Calculated properties

Ge2 Pb1 Si1 (space group C2/m) by r2SCAN meta-GGA → average Pb-site bond length (4 nearest neighbors) 2.705 Å
ordered PbGe₀.₂₅Sn₀.₇₅ (space group Cm) by r2SCAN meta-GGA → average Pb-site bond length (4 nearest neighbors) 2.913 Å
ordered Pb₂HgSeTe₀.₅S₁.₅ (space group C2) by GGA-PBEsol → average Pb-site bond length (4 nearest neighbors) 2.987 Å
Na2 Pb1 S3 Se1 Zn1 (space group Cm) by r2SCAN meta-GGA → average Pb-site bond length (4 nearest neighbors) 2.555 Å
Sn2PbSi (space group C2) by GGA-PBEsol → average Pb-site bond length (4 nearest neighbors) 2.842 Å
PbZn3SSe3 (space group Cm) by HSE06 hybrid DFT → average Pb-site bond length (4 nearest neighbors) 2.874 Å
Sn3Ge2Pb7 (space group Cm) by r2SCAN meta-GGA → average Pb-site bond length (4 nearest neighbors) 2.922 Å